Computed values

Q: What does transition-state theory on r²SCAN+rVV10 give for the reaction Ru(tmm)(CO)3 → Ru(tmm)(CO)2* + CO* (Ru(tmm)(CO)3 = tricarbonyl(trimethylenemethane)ruthenium) at a full inhibitor layer of acetylacetone (enol) (bound by Hacac → C5H7O2* + ½ H2; 2.7 per nm²), less one molecule per cell, on bare Cu(111) surface (supercell area 1.48 nm², p$_{gas}$ = 10 Pa) (remark: not checked against measurements; an unconfirmed saddle; the inhibitors move aside, over an unknown barrier; the product can fall back, so it assumes a further step that takes 1 s; with estimated vibrations)?
A: The log10 of the net rate per site in s⁻¹, ignoring competing reactions (150 °C) is 3.7, the log10 of the net rate per site in s⁻¹, ignoring competing reactions (250 °C) is 0.8 and the log10 of the net rate per site in s⁻¹, ignoring competing reactions (350 °C) is -1.4.

Task: estimate the transition-state theory on r²SCAN+rVV10 result for the reaction [C6H5S]* + HfCl4 → Cl* + [C6H5S]HfCl3 at a full inhibitor layer of benzenethiol (bound by PhSH + NH2* → C6H5S* + NH3; 3.4 per nm²), less one molecule per cell, on a-Si$_3$N$_4$ surface bearing 4.3 NH$_2$ groups and 4.3 NH groups per nm² (supercell area 1.16 nm², p$_{gas}$ = 10 Pa) (remark: not checked against measurements; an unconfirmed saddle; its edge-sharing tetrahedra may be unusually reactive; one patch of a glass that a learned potential made; the slab has a lower form; with estimated vibrations).
Answer: log10 of the net rate per site in s⁻¹, ignoring competing reactions (150 °C) -9.8, log10 of the net rate per site in s⁻¹, ignoring competing reactions (250 °C) -7.0 and log10 of the net rate per site in s⁻¹, ignoring competing reactions (350 °C) -6.2

Q: What does transition-state theory on r²SCAN+rVV10 give for the reaction Ru(dmpd)2 → C14H21Ru* + H* (by C-H scission; Ru(dmpd)2 = bis(2,4-dimethylpentadienyl)ruthenium) on bare C54-phase TiSi$_2$(001) (supercell area 1.57 nm², p$_{gas}$ = 10 Pa) (remark: this method missed its lab check on sticking probabilities; a higher saddle may lie on the way; assumes that the H is carried off; crowded by its periodic images; includes a rearrangement of the surface; other bonds change too; the adsorbed molecule has a nearly broken bond; the slab has a lower form)?
A: The log10 of the net rate per site in s⁻¹, ignoring competing reactions (150 °C) is -2.0, the log10 of the net rate per site in s⁻¹, ignoring competing reactions (250 °C) is 0.6, the log10 of the net rate per site in s⁻¹, ignoring competing reactions (350 °C) is 2.4 and the log10 of the net rate per site in s⁻¹, ignoring competing reactions (450 °C) is 3.5.

Task: estimate the transition-state theory on r²SCAN+rVV10 result for the reaction C3H9OSi* + H* → C3H10OSi at a full inhibitor layer of (dimethylamino)trimethylsilane (bound by SiMe3(NMe2) + H* → SiC3H9* + C2H7N; 2.7 per nm²) on W native oxide, modeled as a-WO$_3$ with 4.1 OH/nm² (A = 1.46 nm² per cell) (remark: this method missed its lab check on layers' densities and losses; no saddle was found; one patch of a glass that a learned potential made; the loss may only thin the layer).
Answer: log10 of the net rate per site in s⁻¹, ignoring competing reactions (150 °C) -13.0, log10 of the net rate per site in s⁻¹, ignoring competing reactions (250 °C) -6.8, log10 of the net rate per site in s⁻¹, ignoring competing reactions (350 °C) -2.6 and log10 of the net rate per site in s⁻¹, ignoring competing reactions (450 °C) 0.4

Q: What does transition-state theory on HSE06-D3(BJ)//r²SCAN+rVV10 give for the reaction O-H* + CoCp(CO)2 → O-Co(CO)2* + CpH (CoCp(CO)2 = dicarbonyl(cyclopentadienyl)cobalt) on a-SiO$_2$ (4.1 OH/nm²) (supercell area 1.45 nm², p$_{gas}$ = 10 Pa) (remark: r2SCAN+rVV10 missed its lab check on sticking probabilities; a lower path may exist; one patch of a glass that a learned potential made; other bonds change too; the slab has a lower form)?
A: The log10 of the net rate per site in s⁻¹, ignoring competing reactions (150 °C) is -12.9, the log10 of the net rate per site in s⁻¹, ignoring competing reactions (250 °C) is -10.5, the log10 of the net rate per site in s⁻¹, ignoring competing reactions (350 °C) is -8.9 and the log10 of the net rate per site in s⁻¹, ignoring competing reactions (450 °C) is -7.7.

Q: What does transition-state theory on rev-vdW-DF2//r²SCAN+rVV10 give for the reaction MoCl5 → MoCl4* + Cl* at a full inhibitor layer of thiophene (bound by thiophene → C4H3S* + ½ H2; 3.9 per nm²) on clean TiN (100) facet (supercell area 1.78 nm², p$_{gas}$ = 10 Pa) (remark: not checked against measurements; no saddle was found; the product can fall back, so it assumes a further step that takes 1 s; the products lie above the transition state; with estimated vibrations)?
A: The log10 of the net rate per site in s⁻¹, ignoring competing reactions (250 °C) is -7.0, the log10 of the net rate per site in s⁻¹, ignoring competing reactions (400 °C) is -5.6 and the log10 of the net rate per site in s⁻¹, ignoring competing reactions (550 °C) is -7.0.

Task: estimate the transition-state theory on rev-vdW-DF2//r²SCAN+rVV10 result for the reaction WF6 → WF5* + F* at a full inhibitor layer of acetic acid (bound by AcOH + OH* → C2H3O2* + H2O; 5.4 per nm²), less one molecule per cell, on amorphous Al2O3 with 7.2 OH per nm² (1.11 nm² cell, gas at 10 Pa) (remark: not checked against measurements; a higher saddle may lie on the way; a product has no bond to the surface, and might desorb; a surface atom is drawn up, over an unknown barrier; from a constrained structure, not a true saddle; one patch of a glass that a learned potential made; the reference layer relaxed to a lower form; the slab has a lower form; the top may be a constrained point on the way into the layer; with estimated vibrations).
Answer: log10 of the net rate per site in s⁻¹, ignoring competing reactions (250 °C) -23.2, log10 of the net rate per site in s⁻¹, ignoring competing reactions (400 °C) -18.2 and log10 of the net rate per site in s⁻¹, ignoring competing reactions (550 °C) -15.4

Q: What does transition-state theory on optB88-vdW//r²SCAN+rVV10 give for the reaction [C5H14NSi]* + HfCl4 → Cl* + [C5H14NSi]HfCl3* at a full inhibitor layer of (dimethylamino)trimethylsilane (bound by SiMe3(NMe2) → SiC5H14N* + ½ H2; 0.9 per nm²) on clean (010) surface of orthorhombic NiSi (Pnma, b < a and b < c) (supercell area 1.13 nm², p$_{gas}$ = 10 Pa) (remark: not checked against measurements; the product can fall back, so it assumes a further step that takes 1 s; the slab has a lower form; with estimated vibrations)?
A: The log10 of the net rate per site in s⁻¹, ignoring competing reactions (150 °C) is -19.3, the log10 of the net rate per site in s⁻¹, ignoring competing reactions (250 °C) is -15.9 and the log10 of the net rate per site in s⁻¹, ignoring competing reactions (350 °C) is -15.2.

Q: What does transition-state theory on r²SCAN+rVV10 give for the reaction [C4H9S]* + MoOCl4 → Cl* + [C4H9S]MoOCl3* at a full inhibitor layer of butanethiol (bound by BuSH → C4H9S* + ½ H2; 5.9 per nm²) on bare Mo(110) surface (supercell area 1.54 nm², p$_{gas}$ = 10 Pa) (remark: not checked against measurements; each molecule is taken to wait as the bound ion; from a constrained structure, not a true saddle; the adsorbed precursor is ionized, so this holds only at about one per cell; the top may be a constrained point on the way into the layer; with estimated vibrations)?
A: The log10 of the net rate per site in s⁻¹, ignoring competing reactions (250 °C) is -8.2, the log10 of the net rate per site in s⁻¹, ignoring competing reactions (400 °C) is -3.7 and the log10 of the net rate per site in s⁻¹, ignoring competing reactions (550 °C) is -1.6.

Q: What does transition-state theory on rev-vdW-DF2//r²SCAN+rVV10 give for the reaction CCTBA → Co2(CO)5(C6H10)* + CO* (CCTBA = dicobalt hexacarbonyl tert-butylacetylene) on bare Ru(0001) (1.01 nm² cell, gas at 10 Pa) (remark: this method missed its lab check on sticking probabilities; a lower path may exist; other bonds change too; the adsorbed molecule has a nearly broken bond; the product can fall back, so it assumes a further step that takes 1 s; with estimated vibrations)?
A: The log10 of the net rate per site in s⁻¹, ignoring competing reactions (150 °C) is 4.1, the log10 of the net rate per site in s⁻¹, ignoring competing reactions (250 °C) is 3.8, the log10 of the net rate per site in s⁻¹, ignoring competing reactions (350 °C) is 3.4 and the log10 of the net rate per site in s⁻¹, ignoring competing reactions (450 °C) is 3.1.

Task: estimate the transition-state theory on r²SCAN+rVV10 result for the reaction N-H* + SiH3Me → N-SiH2Me* + H2 (SiH3Me = methylsilane) on amorphous Si$_2$N$_2$O with surface coverages of 1.7 nm⁻² for NH$_2$, 3.4 nm⁻² for OH and 3.4 nm⁻² for NH (supercell area 1.18 nm², p$_{gas}$ = 10 Pa) (remark: this method missed its lab check on sticking probabilities; its edge-sharing tetrahedra may be unusually reactive; one patch of a glass that a learned potential made; the slab has a lower form; with estimated vibrations).
Answer: log10 of the net rate per site in s⁻¹, ignoring competing reactions (150 °C) -13.5, log10 of the net rate per site in s⁻¹, ignoring competing reactions (250 °C) -10.9, log10 of the net rate per site in s⁻¹, ignoring competing reactions (350 °C) -9.1 and log10 of the net rate per site in s⁻¹, ignoring competing reactions (450 °C) -7.8

Task: estimate the transition-state theory on optB88-vdW//r²SCAN+rVV10 result for the reaction Si-H* + MoO2Cl2 → Si-MoO2Cl* + HCl on H-terminated Si(110) (one H per top-layer Si atom) (supercell area 1.25 nm², p$_{gas}$ = 10 Pa) (remark: r2SCAN+rVV10 missed its lab check on sticking probabilities; a higher saddle may lie on the way; a spin crossing wasn't calculated; from a constrained structure, not a true saddle; the product isn't quite the equation's; with estimated vibrations).
Answer: log10 of the net rate per site in s⁻¹, ignoring competing reactions (150 °C) -7.8, log10 of the net rate per site in s⁻¹, ignoring competing reactions (250 °C) -6.4, log10 of the net rate per site in s⁻¹, ignoring competing reactions (350 °C) -5.4 and log10 of the net rate per site in s⁻¹, ignoring competing reactions (450 °C) -4.7